Indium replacing carbon (site 3 of 3) in Ag₂CO₃ (silver carbonate) in P6̄ (substitution level 1/6) was studied in r2SCAN, where its lattice constant a equals 9.285 Å, its lattice constant c equals 3.233 Å, its mean distance from the doped site to its 3 nearest neighbours equals 1.987 Å and its change in volume per atom equals 3.651 %. Within r2SCAN, bismuth replacing tellurium (next to 1 Au and 2 Ga) in AuGa₅Te₈ in P4̄2m (dopant: Bi, 6.25%) is found to have a lattice constant a of 5.942 Å, a lattice constant c of 12.37 Å and a change in volume per atom of 0.132 %.